Calculated properties

Crystal & Symmetry & System & Theory & Result \\
\hline
AlBP2 & C2/m & (100) surface, 5.9 Å film & DFT (r2SCAN) & computed energy band gap 0.20 eV \\
GeSi2N4 & P2_1/m, No. 11 & (010) slab, film 5.9 angstroms in thickness & HSE06@PBE & ionization energy 7.05 eV \\
Sn2Hf3GeSi2O16 & Pmm2, No. 25 & - & MACE-MPA-0 (machine-learned potential) & V/N 11.1 Å³ per atom \\
TaWGe4 (tantalum tungsten germanide) & Cmmm, No. 65 & (100) slab, film 9.4 angstroms in thickness & DFT-PBEsol & surface energy per unit area 2.01 J/m2 \\
PdSe2 & Pa-3 & - & DFT (r2SCAN) & DOS within ~0.4 eV of EF 0.568 states/eV per atom \\
MoSTe & Cm, No. 8 & scandium incorporated on the molybdenum sublattice (site 1 of 3), site fraction 1/9 & PBE+D3(BJ) & substitution energy -0.17 eV \\
Pt-Cu-Al compound PtCuAl3 & P3m1, No. 156 & neutral antisite copper on the aluminum sublattice (next to 6 Al, 3 Cu and 2 Pt), supercell size: 30 atoms, reference: pure elements & DFT-PBEsol & formation energy E_f 0.47 eV \\
RbO3Cl & R3m & - & HSE06@PBE & computed energy band gap 6.98 eV \\